1. NbO2 (niobium dioxide) (#88): GGA-PBE (remark: doubtful: it includes the strain energy of another functional's geometry) energy of formation -2.49 eV per atom [experiment: NbO2 (α, I41/a): formation enthalpy = -795.3 kJ/mol, or -2.748 eV/atom (298 K)]
2. Mg2HfGeO6 (Cm): GGA-PBEsol energy of formation -2.66 eV per atom
3. WMo2Si6 (#21): PET-OMat-S (machine-learned potential) energy of formation -0.39 eV per atom
4. Pt2Pd3 (#71): GGA-PBE energy of formation -0.02 eV per atom
5. Cd3SeTe2 (#119): PBE+D3(BJ) (remark: doubtful: it includes the strain energy of another functional's geometry) energy of formation -0.40 eV per atom
6. CoNi2Si6 (#164): GGA-PBE energy of formation -0.42 eV per atom
7. CuAgTl2Sn4P8 (C2): PET-OMat-S (machine-learned potential) energy of formation 0.01 eV per atom
8. LiTiO2 (I41/amd): LDA (remark: doubtful: it includes the strain energy of another functional's geometry) energy of formation -3.06 eV per atom
9. HfSn2S5Se (#8): rev-vdW-DF2 (remark: doubtful: it includes the strain energy of another functional's geometry) energy of formation -0.80 eV per atom
10. Ga2BP3 (#6): SevenNet-0+D3(BJ) (machine-learned potential) energy of formation -0.27 eV per atom
11. Cd4ZnHgTe6 (#6): GGA-PBEsol energy of formation -0.32 eV per atom
12. Ta4Nb4CP7 (#44): GGA-PBE energy of formation -0.84 eV per atom